When RhBa2 (P-3m1, No. 164) is calculated with HSE06 (remark: doubtful: it includes the strain energy of another functional's geometry), the formation energy is -0.2 eV per atom.
We ran PBEsol on HfTa3Mn2Au18 (I4mm) and found that its formation energy is 0.1 eV per atom.
We ran rVV10 on a sheet of PtTe2 (P63mc) (1 layer) and found that its formation energy is -0.2 eV per atom.
When Ni3PdSc4 (R-3m, No. 166) is calculated with r2SCAN+rVV10 (remark: doubtful: it includes the strain energy of another functional's geometry), the formation energy is -0.6 eV per atom.
When Sn4Au2Sr3 (C2/m, No. 12) is calculated with SOGGA, the formation energy is -0.7 eV per atom.
When ZnSeF (C2) is calculated with PBEsol, the formation energy is -1.3 eV per atom.
We ran mBEEF on CdK2Cs2P2 (R-3m, No. 166) and found that its formation energy is -0.4 eV per atom.
When Ag3KClF5 (Pm, No. 6) is calculated with r2SCAN, the formation energy is -1.5 eV per atom.